With TASK on r²SCAN geometries, we obtain for wurtzite CdS (P63mc) with Ga on 6.25% of the Cd sites (1.2×10²¹ cm⁻³) (periodic array of neutral dopants, at the undoped r2SCAN+rVV10 lattice, no spin-orbit coupling) (remark: not checked against measurements) a shift on doping of the lowest level into which the conduction band edge splits of -0.405 eV, a spectral weight of the lowest level into which the conduction band edge splits of 73 %, a shift on doping of the second-lowest level into which the conduction band edge splits of 0.545 eV and a spectral weight of the second-lowest level into which the conduction band edge splits of 24 %.

Calculations on bulk InSb (F-43m) in which 3.12% of the antimony sites are occupied by oxygen (impurity density 4.5×10²⁰ cm⁻³) (periodically arranged neutral impurities, cell dimensions from r2SCAN+rVV10 for the undoped crystal, no spin-orbit interaction) with r2SCAN meta-GGA (remark: not checked against measurements; its carriers are neither clearly free nor bound; the conduction band edge is ill-defined) yield a shift on doping of the lowest level into which the conduction band edge splits of -0.788 eV, a spectral weight of the lowest level into which the conduction band edge splits of 47 %, a shift on doping of the second-lowest level into which the conduction band edge splits of 0.424 eV, a spectral weight of the second-lowest level into which the conduction band edge splits of 40 %, a shift on doping of the third-lowest level into which the conduction band edge splits of 1.363 eV and a spectral weight of the third-lowest level into which the conduction band edge splits of 8 %.

With TASK on r²SCAN geometries, we obtain for MgZnO$_2$ (Pmc21) with 12.5% of the Mg sites occupied by Hf (2.6×10²¹ cm⁻³) (long-range-ordered alloy, q = 0 dopant with periodic images, r2SCAN lattice of the undoped host, site point group m, no SOC) (remark: not checked against measurements; the host is distorted throughout the cell; the conduction band edge is ill-defined) a shift on doping of the lowest level into which the conduction band edge splits of -1.125 eV, a spectral weight of the lowest level into which the conduction band edge splits of 63 %, a shift on doping of the second-lowest level into which the conduction band edge splits of 1.110 eV and a spectral weight of the second-lowest level into which the conduction band edge splits of 31 %.

Calculations on bulk ZnTe (F-43m) in which 3.12% of the zinc sites are occupied by indium (impurity density 5.6×10²⁰ cm⁻³) (periodically arranged neutral impurities, cell dimensions from r2SCAN+rVV10 for the undoped crystal, no spin-orbit interaction) with TASK on r²SCAN geometries (remark: not checked against measurements; the conduction band edge is ill-defined) yield a shift on doping of the lowest level into which the conduction band edge splits (minority spin) of -0.331 eV, a spectral weight of the lowest level into which the conduction band edge splits (minority spin) of 22 %, a shift on doping of the second-lowest level into which the conduction band edge splits (minority spin) of 0.006 eV and a spectral weight of the second-lowest level into which the conduction band edge splits (minority spin) of 75 %.

With HSE06 on r²SCAN geometries, we obtain for GaN (P63mc) with Pb on 2.78% of the Ga sites (1.2×10²¹ cm⁻³) (periodic array of neutral dopants, at the undoped r2SCAN lattice, no spin-orbit coupling) (remark: not checked against measurements; the conduction band edge is ill-defined) a shift on doping of the lowest level into which the conduction band edge splits (majority spin) of -1.231 eV, a spectral weight of the lowest level into which the conduction band edge splits (majority spin) of 40 %, a shift on doping of the second-lowest level into which the conduction band edge splits (majority spin) of 0.440 eV and a spectral weight of the second-lowest level into which the conduction band edge splits (majority spin) of 60 %.

Calculations on bulk AlSb (F-43m) in which 3.12% of the antimony sites are occupied by selenium (impurity density 5.4×10²⁰ cm⁻³) (periodically arranged neutral impurities, cell dimensions from r2SCAN+rVV10 for the undoped crystal, no spin-orbit interaction) with HSE06 on r²SCAN geometries (remark: not checked against measurements; its carriers are neither clearly free nor bound; the conduction band edge is ill-defined) yield a shift on doping of the lowest level into which the conduction band edge splits of -0.151 eV, a spectral weight of the lowest level into which the conduction band edge splits of 42 %, a shift on doping of the second-lowest level into which the conduction band edge splits of 0.059 eV and a spectral weight of the second-lowest level into which the conduction band edge splits of 56 %.

Calculations on InAlP$_2$ in the P-4m2 structure with 3.12% substitution of In by C (3.4×10²⁰ cm⁻³) (long-range-ordered alloy, q = 0 dopant with periodic images, r2SCAN lattice of the undoped host, site point group m, no SOC) with TASK on r²SCAN geometries (remark: not checked against measurements; another form is close in energy, and other methods may prefer it) yield a shift on doping of the lowest level into which the conduction band edge splits (minority spin) of 0.010 eV, a spectral weight of the lowest level into which the conduction band edge splits (minority spin) of 56 %, a shift on doping of the second-lowest level into which the conduction band edge splits (minority spin) of 0.140 eV and a spectral weight of the second-lowest level into which the conduction band edge splits (minority spin) of 29 %.